Calculated properties

YPt2Cu [P4/mmm], neutral Cu-on-Y antisite, 32-atom cell by DFT (LDA) → density of states within about 0.4 eV of the Fermi level 0.224 states/eV per atom
Nb2CuAl3 [P63/mmc, #194] by HISS → bulk modulus 169 GPa